Calculated properties

rock-salt CaO with 8 Ba for Ca in 16 formula units, one quasi-random cell, stress-free, space group P1 / r2SCAN+rVV10 (remark: not checked against measurements) / mean bond length of Ba: 2.668 Å / shortest bond of Ba: 2.550 Å / effective coordination number of Ba: 5.7 / largest displacement of Ba from its ideal site: 0.26 Å / mean bond length of Ca: 2.429 Å / shortest bond of Ca: 2.293 Å